Crystal & Symmetry & System & Theory & Remark & Result \\
\hline
Si2CN4 & Aea2 & carbon-site aluminum & DD-RSH-CAM & this method missed its lab check on levels & zero phonon line (electron capture at charge 0) 4.31 eV; relaxation energy (electron capture at charge 0) 1.31 eV; mean phonon energy (electron capture at charge 0) 80 meV; classical barrier to nonradiative capture (electron capture at charge 0) 1.71 eV; emission peak if radiative (electron capture at charge 0) 3.00 eV; emission width at 300 K (electron capture at charge 0) 0.80 eV \\
GaN & - & gallium-site gold & DD-RSH-CAM & - & zero phonon line (hole capture at charge -1) 1.92 eV; relaxation energy (hole capture at charge -1) 0.46 eV; mean phonon energy (hole capture at charge -1) 59 meV; lower bound on the Huang Rhys factor (hole capture at charge -1) 7.8; classical barrier to nonradiative capture (hole capture at charge -1) 1.16 eV; emission peak if radiative (hole capture at charge -1) 1.46 eV \\
α-quartz SiO2 & P3221 & Sb on Si's site & DD-RSH-CAM & a charge may not be stable; this method missed its lab check on levels & zero phonon line (hole capture at charge 0) 5.85 eV; relaxation energy (hole capture at charge 0) 2.32 eV; mean phonon energy (hole capture at charge 0) 70 meV; lower bound on the Huang Rhys factor (hole capture at charge 0) 32.9; classical barrier to nonradiative capture (hole capture at charge 0) 1.34 eV; emission peak if radiative (hole capture at charge 0) 3.53 eV \\
ZrO2 & P42/nmc & zirconium-site rhodium & r²SCAN with HSE06 band edges & - & zero phonon line (electron capture at charge 0) 2.96 eV; relaxation energy (electron capture at charge 0) 0.86 eV; mean phonon energy (electron capture at charge 0) 76 meV; lower bound on the Huang Rhys factor (electron capture at charge 0) 11.3; classical barrier to nonradiative capture (electron capture at charge 0) 1.28 eV; emission width at 300 K (electron capture at charge 0) 0.64 eV \\
zinc-blende ZnSe & F-43m & interstitial Ni & HSE06 & a lower state may be missing; this method missed its lab check on levels & zero phonon line (hole capture at charge 0) 1.88 eV; relaxation energy (hole capture at charge 0) 0.37 eV; mean phonon energy (hole capture at charge 0) 23 meV; lower bound on the Huang Rhys factor (hole capture at charge 0) 16.3; classical barrier to nonradiative capture (hole capture at charge 0) 1.55 eV; emission peak if radiative (hole capture at charge 0) 1.51 eV \\
Al7BN8 & Cm & aluminum-site tungsten, atomically ordered alloy, substitution at the 4b Wyckoff site, 4 neighbouring N atoms, average site–N distance 1.90 Å & HSE06 & - & zero phonon line (hole capture at charge +1) 2.64 eV; relaxation energy (hole capture at charge +1) 1.09 eV; mean phonon energy (hole capture at charge +1) 75 meV; lower bound on the Huang Rhys factor (hole capture at charge +1) 14.5; classical barrier to nonradiative capture (hole capture at charge +1) 0.55 eV; emission peak if radiative (hole capture at charge +1) 1.55 eV \\
argutite (GeO2) & - & oxygen-site phosphorus & HSE06 & not checked against measurements & zero phonon line (hole capture at charge -1) 3.43 eV; relaxation energy (hole capture at charge -1) 1.06 eV; mean phonon energy (hole capture at charge -1) 66 meV; lower bound on the Huang Rhys factor (hole capture at charge -1) 16.2; classical barrier to nonradiative capture (hole capture at charge -1) 1.33 eV; emission peak if radiative (hole capture at charge -1) 2.37 eV \\
monoclinic As2Te3 & - & arsenic-site silicon, Wyckoff letter i, multiplicity 4, bonded to 6 Te, mean bond length 2.87 Å & r²SCAN+rVV10 with HSE06 band edges & a charge may not be stable; this method missed its lab check on levels & zero phonon line (hole capture at charge -1) 0.49 eV; relaxation energy (hole capture at charge -1) 0.10 eV; emission width at 300 K (hole capture at charge -1) 0.17 eV \\
bixbyite In2O3 & - & indium-site ruthenium, site 8a, first coordination shell 6 × O, average site–O distance 2.18 Å & DD-RSH-CAM & - & zero phonon line (hole capture at charge +1) 1.99 eV; relaxation energy (hole capture at charge +1) 0.82 eV; mean phonon energy (hole capture at charge +1) 67 meV; lower bound on the Huang Rhys factor (hole capture at charge +1) 12.2; classical barrier to nonradiative capture (hole capture at charge +1) 0.42 eV; emission peak if radiative (hole capture at charge +1) 1.17 eV \\
tungstenite (WS2) & P63/mmc & tungsten-site zirconium & DD-RSH-CAM & - & zero phonon line (electron capture at charge -1) 0.84 eV; relaxation energy (electron capture at charge -1) 0.03 eV; emission peak if radiative (electron capture at charge -1) 0.80 eV; emission width at 300 K (electron capture at charge -1) 0.10 eV \\
HfSiO4 & I41/amd & hafnium-site germanium & r²SCAN with HSE06 band edges & - & zero phonon line (hole capture at charge -2) 3.84 eV; relaxation energy (hole capture at charge -2) 1.07 eV; mean phonon energy (hole capture at charge -2) 75 meV; lower bound on the Huang Rhys factor (hole capture at charge -2) 14.3; classical barrier to nonradiative capture (hole capture at charge -2) 1.79 eV; emission width at 300 K (hole capture at charge -2) 0.70 eV \\
MgAl2O4 spinel & Fd-3m & oxygen-site nitrogen & HSE06 & not checked against measurements & zero phonon line (electron capture at charge 0) 4.46 eV; relaxation energy (electron capture at charge 0) 1.54 eV; mean phonon energy (electron capture at charge 0) 79 meV; lower bound on the Huang Rhys factor (electron capture at charge 0) 19.5; classical barrier to nonradiative capture (electron capture at charge 0) 1.39 eV; emission peak if radiative (electron capture at charge 0) 2.92 eV \\
cubic Y2O3 & Ia-3 & yttrium-site niobium, site 8a, first coordination shell 6 × O, average site–O distance 2.28 Å & HSE06 & - & zero phonon line (hole capture at charge +1) 3.61 eV; relaxation energy (hole capture at charge +1) 1.15 eV; mean phonon energy (hole capture at charge +1) 70 meV; lower bound on the Huang Rhys factor (hole capture at charge +1) 16.5; classical barrier to nonradiative capture (hole capture at charge +1) 1.32 eV; emission peak if radiative (hole capture at charge +1) 2.46 eV \\
GaP & - & phosphorus-site chlorine & r²SCAN with HSE06 band edges & a charge may not be stable & zero phonon line (hole capture at charge +1) 1.48 eV; relaxation energy (hole capture at charge +1) 0.15 eV; mean phonon energy (hole capture at charge +1) 30 meV; lower bound on the Huang Rhys factor (hole capture at charge +1) 5.0; classical barrier to nonradiative capture (hole capture at charge +1) 2.89 eV; emission width at 300 K (hole capture at charge +1) 0.22 eV \\
zinc-blende CdTe & F-43m & Cu on Cd's site & HSE06 & this method missed its lab check on levels & zero phonon line (electron capture at charge 0) 1.33 eV; relaxation energy (electron capture at charge 0) 0.13 eV; emission peak if radiative (electron capture at charge 0) 1.20 eV; emission width at 300 K (electron capture at charge 0) 0.19 eV \\
greenockite (CdS) & - & cadmium-site silver & DD-RSH-CAM & a charge may not be stable; a lower state may be missing; this method missed its lab check on levels & zero phonon line (electron capture at charge 0) 2.01 eV; relaxation energy (electron capture at charge 0) 0.28 eV; mean phonon energy (electron capture at charge 0) 30 meV; lower bound on the Huang Rhys factor (electron capture at charge 0) 9.5; classical barrier to nonradiative capture (electron capture at charge 0) 2.63 eV; emission peak if radiative (electron capture at charge 0) 1.73 eV \\
α-Al2O3 & R-3c & aluminum-site tin & r²SCAN with HSE06 band edges & this method missed its lab check on levels & zero phonon line (hole capture at charge -1) 5.85 eV; relaxation energy (hole capture at charge -1) 1.40 eV; mean phonon energy (hole capture at charge -1) 77 meV; lower bound on the Huang Rhys factor (hole capture at charge -1) 18.0; classical barrier to nonradiative capture (hole capture at charge -1) 3.56 eV; emission width at 300 K (hole capture at charge -1) 0.81 eV \\
h-BN & - & nitrogen-site phosphorus & DD-RSH-CAM & - & zero phonon line (electron capture at charge +1) 5.61 eV; relaxation energy (electron capture at charge +1) 0.50 eV; mean phonon energy (electron capture at charge +1) 113 meV; classical barrier to nonradiative capture (electron capture at charge +1) 13.06 eV; emission peak if radiative (electron capture at charge +1) 5.11 eV; emission width at 300 K (electron capture at charge +1) 0.57 eV \\
Si & - & substitutional bromine atom & DD-RSH-CAM & a charge may not be stable & zero phonon line (electron capture at charge +2) 0.89 eV; relaxation energy (electron capture at charge +2) 0.04 eV; emission peak if radiative (electron capture at charge +2) 0.85 eV; emission width at 300 K (electron capture at charge +2) 0.11 eV \\
alpha-Si3N4 & - & silicon-site lanthanum, at the 6c position, 4 × N at ⟨d⟩ = 1.74 Å & r²SCAN with HSE06 band edges + a polaron self-interaction correction & this method missed its lab check on levels & zero phonon line (electron capture at charge 0) 3.47 eV; relaxation energy (electron capture at charge 0) 0.88 eV; mean phonon energy (electron capture at charge 0) 90 meV; lower bound on the Huang Rhys factor (electron capture at charge 0) 9.7; classical barrier to nonradiative capture (electron capture at charge 0) 1.91 eV; emission width at 300 K (electron capture at charge 0) 0.68 eV \\
C-type Dy2O3 & - & chlorine in an interstitial position & HSE06 & a lower state may be missing; the guest may have taken a host atom's site; a charge may not be stable; this method missed its lab check on levels & zero phonon line (electron capture at charge 0) 3.96 eV; relaxation energy (electron capture at charge 0) 1.53 eV; emission peak if radiative (electron capture at charge 0) 2.43 eV; emission width at 300 K (electron capture at charge 0) 0.74 eV \\
LiNbO3-type LiTaO3 & - & lithium-site carbon & r²SCAN with HSE06 band edges & - & zero phonon line (hole capture at charge +1) 3.74 eV; relaxation energy (hole capture at charge +1) 3.12 eV; mean phonon energy (hole capture at charge +1) 20 meV; lower bound on the Huang Rhys factor (hole capture at charge +1) 152.8; classical barrier to nonradiative capture (hole capture at charge +1) 0.03 eV \\
rhombohedral AlF3 & - & tungsten in an interstitial position & DD-RSH-CAM & a lower state may be missing; this method missed its lab check on levels & zero phonon line (electron capture at charge +3) 7.90 eV; relaxation energy (electron capture at charge +3) 2.88 eV; mean phonon energy (electron capture at charge +3) 49 meV; lower bound on the Huang Rhys factor (electron capture at charge +3) 58.4; classical barrier to nonradiative capture (electron capture at charge +3) 2.19 eV; emission peak if radiative (electron capture at charge +3) 5.02 eV \\
sinoite (Si2ON2) & - & silicon-site sodium & r²SCAN with HSE06 band edges + a polaron self-interaction correction & an unsure finite-size correction & zero phonon line (electron capture at charge -2) 3.08 eV; relaxation energy (electron capture at charge -2) 0.98 eV; mean phonon energy (electron capture at charge -2) 99 meV; lower bound on the Huang Rhys factor (electron capture at charge -2) 9.9; classical barrier to nonradiative capture (electron capture at charge -2) 1.13 eV; emission width at 300 K (electron capture at charge -2) 0.75 eV \\
c-BP & - & phosphorus-site tin & r²SCAN with HSE06 band edges & this method missed its lab check on levels & zero phonon line (electron capture at charge 0) 1.27 eV \\
GeAsSe & Pnna & iron in an interstitial position & HSE06 & a lower state may be missing; this method missed its lab check on levels & zero phonon line (electron capture at charge +2) 1.23 eV; relaxation energy (electron capture at charge +2) 0.11 eV; emission peak if radiative (electron capture at charge +2) 1.12 eV; emission width at 300 K (electron capture at charge +2) 0.17 eV \\
alpha-Ga2O3 & R-3c & gallium-site gadolinium & r²SCAN with HSE06 band edges + a polaron self-interaction correction & - & zero phonon line (electron capture at charge +1) 3.74 eV; relaxation energy (electron capture at charge +1) 1.29 eV; mean phonon energy (electron capture at charge +1) 63 meV; lower bound on the Huang Rhys factor (electron capture at charge +1) 20.5; classical barrier to nonradiative capture (electron capture at charge +1) 1.18 eV; emission width at 300 K (electron capture at charge +1) 0.73 eV \\
rhombohedral LiNbO3 & R3c & boron in an interstitial position & HSE06 & a lower state may be missing; a less sure level; this method missed its lab check on levels & zero phonon line (hole capture at charge +2) 4.23 eV; relaxation energy (hole capture at charge +2) 0.59 eV; mean phonon energy (hole capture at charge +2) 98 meV; lower bound on the Huang Rhys factor (hole capture at charge +2) 6.0; classical barrier to nonradiative capture (hole capture at charge +2) 5.67 eV; emission peak if radiative (hole capture at charge +2) 3.64 eV \\
CuAu-I Ga0.5Al0.5As & - & nitrogen in an interstitial position, ordered phase of the alloy & r²SCAN with HSE06 band edges & a lower state may be missing & zero phonon line (hole capture at charge -1) 0.95 eV; relaxation energy (hole capture at charge -1) 0.41 eV; mean phonon energy (hole capture at charge -1) 33 meV; lower bound on the Huang Rhys factor (hole capture at charge -1) 12.3; classical barrier to nonradiative capture (hole capture at charge -1) 0.18 eV; emission width at 300 K (hole capture at charge -1) 0.36 eV \\
tetragonal rutile SnO2 & - & tin-site iridium & DD-RSH-CAM & - & zero phonon line (hole capture at charge 0) 2.46 eV; relaxation energy (hole capture at charge 0) 0.71 eV; mean phonon energy (hole capture at charge 0) 82 meV; lower bound on the Huang Rhys factor (hole capture at charge 0) 8.7; classical barrier to nonradiative capture (hole capture at charge 0) 1.07 eV; emission peak if radiative (hole capture at charge 0) 1.74 eV \\
zincblende Ge0.5Si0.5 & - & germanium-site hydrogen & DD-RSH-CAM & - & zero phonon line (electron capture at charge 0) 0.72 eV; relaxation energy (electron capture at charge 0) 0.27 eV; mean phonon energy (electron capture at charge 0) 29 meV; lower bound on the Huang Rhys factor (electron capture at charge 0) 9.4; classical barrier to nonradiative capture (electron capture at charge 0) 0.18 eV; emission peak if radiative (electron capture at charge 0) 0.44 eV \\
C-type Sc2O3 & - & sodium in an interstitial position & r²SCAN with HSE06 band edges & a lower state may be missing; the carriers may be the host's own & zero phonon line (hole capture at charge 0) 4.92 eV; relaxation energy (hole capture at charge 0) 1.08 eV; mean phonon energy (hole capture at charge 0) 60 meV; lower bound on the Huang Rhys factor (hole capture at charge 0) 17.9; classical barrier to nonradiative capture (hole capture at charge 0) 3.43 eV; emission width at 300 K (hole capture at charge 0) 0.66 eV \\